First-principles data

formula & symmetry & system & functional & remark & calculated E$_{g}$^dir [eV] \\
\hline
BCuSSe & Cc, no. 9 & P = 12 GPa & r2SCAN & - & 1.437 \\
Li2HPS4 & P1 & -1% uniaxial strain along [100] & r2SCANh & - & 3.677 \\
Al$_{2}$Ga$_{2}$N$_{3}$P & Cm, no. 8 & - & r2SCAN & doubtful: the gap is so narrow that the bands may be crossed or inverted & 0.189 \\
BTe & P$\bar{3}$m1, no. 164 & using the BSe cell parameters & HSE06+D3(BJ) & - & 3.068 \\